DFT results

InBr3 (R-3c) by revTPSS -> calculated bandgap 1.34 eV